Simulation summary

With r²SCAN, we obtain for RuPtCuAl (#47) a density of electronic states g(E) within roughly 0.4 eV on either side of the Fermi level of 0.699 states/eV per atom.
With r²SCAN, we obtain for HfCrN (P4/nmm) (remark: doubtful: the cells may be in different spin or electronic states, so their differences needn't come from the stated change) a density of electronic states g(E) within roughly 0.4 eV on either side of the Fermi level of 0.475 states/eV per atom.